Calculated properties

compound & space group & theory & remark & ΔH$_f$ [eV/atom] \\
\hline
ZnGeO$_2$ & Cmc2$_1$ & MACE-MPA-0 (machine-learned potential) & doubtful: it includes the strain energy of another functional's geometry & -1.23 \\
L12 PtNi3 & Pm-3m & MACE-MPA-0 (machine-learned potential) & - & -0.06 \\
hexagonal RbK₃V₂O₆ & P6₃/mcm & PBE+U & - & -1.97 \\
NbW3CN3 & Cm & MACE-MPA-0 (machine-learned potential) & - & -0.36 \\
ZrSiGe$_2$ & P3m1 & WC & doubtful: it includes the strain energy of another functional's geometry & 0.19 \\
CoZn$_5$O$_6$ & P3m1 & LAK & doubtful: it includes the strain energy of another functional's geometry & -1.71 \\
Ag$_8$SbAs$_3$ & Amm2 & PBE+D3 & doubtful: it includes the strain energy of another functional's geometry & 0.13 \\
BiIn$_2$GaO$_6$ & R3 & PBE & - & -1.46 \\
Si$_8$C$_7$Ge & Pm & PBE & - & -0.04 \\
CdPbSSe & P3m1 & PBEsol & - & -0.42 \\
SnBi$_2$Sb$_2$Te$_7$ & P$\bar{3}$m1 & PET-OMat-S+D3(BJ) (machine-learned potential) & - & -0.20 \\
Ga2Al2PAs3 & P-4m2 & PBEsol & - & -0.40 \\